Computed values

1. tetragonal Sn₃FeCa (I4mm, No. 107): DFT-r2SCAN ⟨q_Bader⟩(Ca) 1.42 e, ⟨q_Bader⟩(Fe) -0.23 e, ⟨q_Bader⟩(Sn) -0.39 e
2. orthorhombic SnZnO₃ (Pnma, No. 62): DFT-r2SCAN ⟨q_Bader⟩(Zn) 1.34 e, ⟨q_Bader⟩(Sn) 2.59 e, ⟨q_Bader⟩(O) -1.31 e